Within r2SCAN, Cu$_3$Pt$_2$ (space group P6$_3$/mmc) is found to have a modulus of rigidity of 77 GPa and a tensile modulus of 205 GPa.
Within r2SCAN+rVV10, orthorhombic BaGe$_2$ is found to have a modulus of rigidity of 21 GPa and a tensile modulus of 53 GPa.
Within r2SCAN, Al$_2$NiMn$_2$B$_2$ (space group Cmmm) is found to have a modulus of rigidity of 123 GPa and a tensile modulus of 286 GPa.
Within r2SCAN, CaO$_2$ (space group Cmce) is found to have a modulus of rigidity of 47 GPa and a tensile modulus of 122 GPa.
IrOs$_2$Si$_4$ (space group I4$_1$/a) was studied in r2SCAN, where its modulus of rigidity equals 100 GPa and its tensile modulus equals 259 GPa.
AlSiCN (space group Pmn2$_1$) was studied in r2SCAN, where its modulus of rigidity equals 160 GPa and its tensile modulus equals 386 GPa.
Ti$_6$LiC$_5$O$_2$ (space group R3m) was studied in r2SCAN, where its modulus of rigidity equals 97 GPa and its tensile modulus equals 252 GPa.
Within r2SCAN, IrNb$_6$Si (space group Pm$\bar{3}$) is found to have a modulus of rigidity of 96 GPa and a tensile modulus of 249 GPa.
PdCuBrCl$_3$ (space group Pbam) was studied in r2SCAN+rVV10, where its modulus of rigidity equals 10 GPa and its tensile modulus equals 25 GPa.
Within r2SCAN, Sn$_4$CuMn (space group P4/mcc) is found to have a modulus of rigidity of 24 GPa and a tensile modulus of 62 GPa.
PtGeIr$_2$S$_4$ (space group Cc) was studied in r2SCAN, where its modulus of rigidity equals 82 GPa and its tensile modulus equals 210 GPa.
Within r2SCAN, Ir2Pt6BeSi3 (space group P-4m2) is found to have a modulus of rigidity of 82 GPa and a tensile modulus of 220 GPa.